## β-Ta2N, dilute Zn impurity
r2SCAN meta-GGA results
ΔH_sol(Zn on Ta site): 1.92 eV
ΔH_sol(Zn on Ta site) at saturation: 2.07 eV
volume change per Zn atom substituting for Ta: -0.5 Å^3